Simulation summary

A-La₂O₃, point defect Mo_La by HSE -> emission linewidth at 300 K for electron capture by the +3 charge state 0.74 eV
Ca2MgWO6 in P21/c, Li on Ca's site by r²SCAN with HSE06 band edges -> emission linewidth at 300 K for electron capture by the 0 charge state 0.73 eV